{"formula": "InGa5As3Sb3", "sg": "Pm", "case": "In_As^{×} center (site 3 of 3), 24-atom supercell, elemental reference states", "xc": "r²SCAN", "remark": "doubtful", "ΔEf [eV]": 1.7}
{"formula": "ordered Mg0.125Cd0.25Zn0.625O", "sg": "Pm", "case": "O_i^{×} center, 32-atom supercell, elemental reference states", "xc": "LDA", "remark": "doubtful: it includes the strain energy of another functional's geometry", "ΔEf [eV]": 1.0}
{"formula": "Nb3N", "sg": "Pnma", "case": "Zr_Nb center (14-fold site), site fraction 1/24", "xc": "r²SCAN", "a [angstrom]": 5.530, "cell length b [angstrom]": 8.047, "unit cell dimension c [angstrom]": 5.474, "average of the 2 shortest interatomic distances from the doping site [angstrom]": 2.231, "ΔV/V (per-atom volumes) [%]": 0.674}
{"formula": "sodium hexachloromolybdate(III)", "sg": "P-31c", "case": "Cr_Mo center, site fraction 1/4", "xc": "r2SCAN+rVV10", "substitutional energy [eV]": -1.3}
{"formula": "Ca3Ga2O6", "sg": "I4/mmm", "xc": "SevenNet-0 (machine-learned potential)", "elastic modulus C44 [GPa]": 51.01, "Poisson's ratio (Voigt–Reuss–Hill average)": 0.371}
{"formula": "PdTl2Cl6", "sg": "Fm-3m", "xc": "optB88-vdW", "incompressibility [GPa]": 23}
{"formula": "ordered IrGa0.75Al0.25", "sg": "P4/mmm", "case": "Ir_Ga^{×} center (site 1 of 2), 32-atom supercell, elemental reference states", "xc": "HSE06", "remark": "doubtful: it includes the strain energy of another functional's geometry", "ΔEf [eV]": 2.1}
{"formula": "Pt5Cu3", "sg": "P1", "case": "Pd substituting for Pt (site 4 of 5), 1 in 15", "xc": "r²SCAN", "a [angstrom]": 4.683, "cell length b [angstrom]": 4.692, "unit cell dimension c [angstrom]": 5.407, "average of the 12 shortest interatomic distances from the doping site [angstrom]": 2.710, "ΔV/V (per-atom volumes) [%]": -0.145}
{"formula": "ordered PbSnSe1.5Te0.5", "sg": "Pmmm", "case": "Te_Sn^{×} center, 32-atom supercell", "xc": "HSE06", "calculated occupied-unoccupied gap [eV]": 0.000}
{"formula": "Ru2CoNi2Al3", "sg": "R3m", "case": "neutral Ru vacancy (8-fold site), 32-atom cell", "xc": "HSE06", "near-Fermi-level density of states (DOS, window half-width ≈ 0.4 eV) [states/eV per atom]": 0.225, "spin polarization around the Fermi energy [%]": -1.80, "total magnetic moment per cell [μ_B]": 11.02, "maximum local spin moment [μ_B]": 2.297}
{"formula": "W3Rh5", "sg": "Amm2", "case": "V_Rh^{×} center (site 3 of 3), supercell size: 32 atoms, chemical potential limit: W-rich", "xc": "PET-OMat-S (machine-learned potential)", "ΔEf [eV]": 2.9}
{"formula": "V2MnCo9", "sg": "P4/mmm", "case": "Fe substituting for Co (site 1 of 4), 11.1% Fe", "xc": "LDA", "near-Fermi-level density of states (DOS, window half-width ≈ 0.4 eV) [states/eV per atom]": 1.245}
{"formula": "MgCd2Hg4Te7", "sg": "P1", "case": "Al substituting for Hg (site 2 of 4), 1 in 8", "xc": "MACE-MPA-0 (machine-learned potential)", "substitutional energy [eV]": -0.3}
{"formula": "orthorhombic copper zinc silicon selenide", "case": "Ge_Cu center, site fraction 1/8", "xc": "PBEsol", "substitutional energy [eV]": 1.9}
{"formula": "Ag3Ga2AlSe6", "sg": "I-4", "xc": "PBEsol", "heat of formation [eV atom⁻¹]": -0.5}
{"formula": "(101)-oriented Rh5AgIn4 surface", "sg": "P4/mmm", "case": "t_film = 12.5 Å", "xc": "PBEsol", "work function Φ [eV]": 4.1}
{"formula": "La8Ru3Pt2", "sg": "P-1", "case": "Pt_La^{×} center (next to 2 Pt and 2 Ru), 26-atom supercell, elemental reference states", "xc": "r2SCAN+SOC", "remark": "doubtful: it includes the strain energy of another functional's geometry", "ΔEf [eV]": 0.7}
{"formula": "HgC4N2H4Br2", "sg": "C2/m", "case": "V_H^{×} center, 26-atom supercell, elemental reference states", "xc": "r2SCAN+D3(BJ)", "ΔEf [eV]": 2.6}
{"formula": "(11-20)-oriented SrZnBiH surface", "sg": "P3m1", "case": "t_film = 6.7 Å", "xc": "r2SCAN+D4", "CBM depth below vacuum [eV]": 2.8}
{"formula": "(010)-oriented R-niobium pentoxide surface", "case": "t_film = 9.6 Å", "xc": "r2SCAN+D3(BJ)", "calculated band gap [eV]": 2.6, "lab value": "bulk Nb2O5 (phase not stated): band gap = 3.4 eV (approximate)"}
{"formula": "WTi2VC4", "sg": "R-3m", "case": "neutral vanadium on the tungsten site, 32-atom supercell", "xc": "r2SCAN+SOC", "near-Fermi-level density of states (DOS, window half-width ≈ 0.4 eV) [states/eV per atom]": 0.376}
{"formula": "(11-20)-oriented InBP2 surface", "sg": "P3m1", "case": "t_film = 5.4 Å", "xc": "HSE06", "calculated band gap [eV]": 0.6}
{"formula": "(110)-oriented Nb3Ru4Al surface", "sg": "P4/mmm", "case": "t_film = 10.8 Å", "xc": "BEEF-vdW", "near-Fermi-level density of states (DOS, window half-width ≈ 0.2 eV) [states/eV per atom]": 0.762}
{"formula": "(010)-oriented Ti2GaGe3 surface", "sg": "Amm2", "case": "t_film = 10.9 Å", "xc": "PBEsol", "specific surface energy [J m-2]": 1.9}